1. cubic KNiBO3 (space group P213), neutral vacancy on the O sublattice (V_{O}), O-rich limit: r2SCAN+U formation energy 6.13 eV
2. LuTi2Ni4Pd5 (space group P4/mmm), neutral Ti vacancy, Ti-rich: r²SCAN formation energy 4.17 eV
3. monoclinic AgPbZn2(AsO4)3 (space group C2/c), neutral vacancy on the Zn sublattice (V_{Zn}), Zn-rich limit: r²SCAN formation energy 5.70 eV
4. monoclinic Ag4TeO5 (space group C2/c), neutral vacancy on the O sublattice (V_{O}), O-rich limit: r²SCAN formation energy 1.40 eV
5. PtSn3O8 (space group Pmn21), neutral O vacancy, O-rich: r2SCAN+rVV10 formation energy 3.19 eV
6. Lu3Al3Ti2O12 (space group Ia-3d), neutral Al vacancy, Al-rich: r²SCAN formation energy 1.86 eV
7. LiAlTiO4 (space group P4122), neutral O vacancy, O-rich: r²SCAN formation energy 6.75 eV
8. triclinic K3LiMo3Se5 (space group P-1), neutral vacancy on the Se sublattice (V_{Se}), Se-rich limit: r²SCAN formation energy 3.22 eV
9. LaAl2N3 (space group Cmc21), neutral N vacancy, N-rich: PBEsol formation energy 3.76 eV
10. orthorhombic Sr10Ni5O19 (space group Immm), neutral vacancy on the O sublattice (V_{O}), O-rich limit: r²SCAN formation energy 0.47 eV
11. CaCoSc2SbI4 (space group R3m), neutral I vacancy, I-rich: r2SCAN+rVV10 formation energy 3.29 eV
12. orthorhombic Li5CoN3 (space group C2221), neutral vacancy on the N sublattice (V_{N}), N-rich limit: r²SCAN formation energy 0.79 eV
13. orthorhombic CaFe4(AsO4)2(SO4)4 (space group Fddd), neutral vacancy on the O sublattice (V_{O}), O-rich limit: r2SCAN+rVV10 formation energy 2.04 eV
14. orthorhombic Rb2CuNbTe4 (space group Fddd), neutral vacancy on the Cu sublattice (V_{Cu}), Cu-rich limit: r2SCAN+rVV10 formation energy 1.31 eV
15. tetragonal Sr4Bi2Se (space group I-42d), neutral vacancy on the Se sublattice (V_{Se}), Se-rich limit: r²SCAN formation energy 4.79 eV
16. rhombohedral Mo6Zn3GaN2 (space group R32), neutral vacancy on the N sublattice (V_{N}), N-rich limit: r²SCAN formation energy 1.29 eV